DFT results

Crystal, Space group, Method, Result
Zr2AgSe4, Fd-3m, r2SCAN+rVV10, "electrons per atom (filled shells, Ag 4d) 9.8; band centre from the Fermi level (filled shells, Ag 4d) -4.75 eV; electrons per atom (filled shells, Zr 4d) 2.7; electrons per atom (filled shells, Se 4p) 4.6; band centre from the Fermi level (filled shells, Se 4p) -4.05 eV"
In5Ni6Mg, Immm, DFT (r2SCAN), "electrons per atom (filled shells, Ni 3d) 9.0; band centre from the Fermi level (filled shells, Ni 3d) -1.70 eV; electrons per atom (filled shells, In 5s) 1.1; band centre from the Fermi level (filled shells, In 5s) -6.62 eV; electrons per atom (filled shells, In 5p) 2.5; band centre from the Fermi level (filled shells, In 5p) -3.96 eV"
InPd14Mn, P4/mmm, DFT (r2SCAN), "electrons per atom (filled shells, Mn 3d) 5.4; band centre from the Fermi level (filled shells, Mn 3d) -2.95 eV; electrons per atom (filled shells, Pd 4d) 9.3; band centre from the Fermi level (filled shells, Pd 4d) -2.51 eV; electrons per atom (filled shells, In 5s) 1.1; band centre from the Fermi level (filled shells, In 5s) -6.52 eV"
YPtCrO6, P-31c, DFT (r2SCAN), "electrons per atom (filled shells, Y 4d) 1.0; band centre from the Fermi level (filled shells, Y 4d) -3.99 eV; electrons per atom (filled shells, Pt 5d) 7.4; band centre from the Fermi level (filled shells, Pt 5d) -4.34 eV; electrons per atom (filled shells, Cr 3d) 3.9; band centre from the Fermi level (filled shells, Cr 3d) -3.64 eV"
EuI2, P21/c, r2SCAN+rVV10, "electrons per atom (filled shells, Eu 5d) 1.3; electrons per atom (filled shells, Eu 4f) 7.0; band centre from the valence band top (filled shells, Eu 4f) -0.09 eV; electrons per atom (filled shells, I 5p) 5.3; band centre from the valence band top (filled shells, I 5p) -3.68 eV"
SrMgAgZn2, Imm2, DFT (r2SCAN), "electrons per atom (filled shells, Ag 4d) 9.9; band centre from the Fermi level (filled shells, Ag 4d) -5.25 eV; electrons per atom (filled shells, Zn 3d) 10; band centre from the Fermi level (filled shells, Zn 3d) -7.37 eV"
Ga2HgLi2Br6, P-1, r2SCAN+rVV10, "electrons per atom (filled shells, Hg 5d) 10; band centre from the valence band top (filled shells, Hg 5d) -4.44 eV; electrons per atom (filled shells, Ga 4s) 1.1; band centre from the valence band top (filled shells, Ga 4s) -6.50 eV; electrons per atom (filled shells, Ga 4p) 1.6; electrons per atom (filled shells, Br 4p) 5.4"
Sc8La7CaO24, Pm, DFT (r2SCAN), "electrons per atom (filled shells, La 5d) 1.2; band centre from the Fermi level (filled shells, La 5d) -2.01 eV; electrons per atom (filled shells, La 4f) 0.2; band centre from the Fermi level (filled shells, La 4f) -1.11 eV; electrons per atom (filled shells, Sc 3d) 1.2; band centre from the Fermi level (filled shells, Sc 3d) -2.01 eV"
Sr2YPd4Ga3, P-4m2, DFT (r2SCAN), "electrons per atom (filled shells, Ga 4p) 2.4; band centre from the Fermi level (filled shells, Ga 4p) -2.41 eV"
C14H12CuN2O8S2, P-1, r2SCAN+rVV10, "electrons per atom (filled shells, N 2p) 4.1; band centre from the valence band top (filled shells, N 2p) -3.97 eV; electrons per atom (filled shells, H 1s) 0.6; band centre from the valence band top (filled shells, H 1s) -5.90 eV; electrons per atom (filled shells, Cu 3d) 9.2; band centre from the valence band top (filled shells, Cu 3d) -1.75 eV"
In5Zr, Cm, DFT (r2SCAN), "electrons per atom (filled shells, Zr 4d) 3.2; band centre from the Fermi level (filled shells, Zr 4d) -1.66 eV; electrons per atom (filled shells, In 5s) 1.2; band centre from the Fermi level (filled shells, In 5s) -5.19 eV; electrons per atom (filled shells, In 5p) 1.9; band centre from the Fermi level (filled shells, In 5p) -3.52 eV"
RuBiO5, P1, r2SCAN+rVV10, "electrons per atom (filled shells, Bi 6s) 1.6; band centre from the valence band top (filled shells, Bi 6s) -8.77 eV; electrons per atom (filled shells, Bi 6p) 1.2; band centre from the valence band top (filled shells, Bi 6p) -4.59 eV; electrons per atom (filled shells, Ru 4d) 5.3; band centre from the valence band top (filled shells, Ru 4d) -5.78 eV"